{"compound": "Si2GeSn", "space_group": "P-4m2", "system": "-1.2% biaxial strain in the (001) plane", "method": "GFN1-xTB (tight binding)", "remark": "without LO-TO splitting", "highest optical phonon frequency at Γ [cm^-1]": 357}
{"compound": "hexagonal MgY₂S₄", "space_group": "#187", "method": "PBE", "remark": "without LO-TO splitting", "highest optical phonon frequency at Γ [cm^-1]": 428}
{"compound": "tetragonal KTi₂CP", "space_group": "#99", "system": "-2.25% biaxial strain in the (110) plane", "method": "r2SCAN", "remark": "without LO-TO splitting", "highest optical phonon frequency at Γ [cm^-1]": 600}
{"compound": "tetragonal KAg₂PS₄", "space_group": "#121", "method": "MACE-MPA-0 (machine-learned potential)", "remark": "without LO-TO splitting", "highest optical phonon frequency at Γ [cm^-1]": 458}